First-principles data

We ran DD-r²SCANH on chalcopyrite ZnSiP2 (I-42d) (+2% biaxial strain in the (100) plane, other dimensions held) and found that its theoretical minimum direct band gap is 2.172 eV. When unstrained ZnSiP2 (chalcopyrite, I-42d) is measured, the smallest direct gap is 2.98 eV (A transition, pseudodirect material).

We ran PET-OMat-S (machine-learned potential) on Cs3F2Br (#164) (-4.5% biaxial strain in the (10-10) plane) and found that its volume is 33 Å³/atom.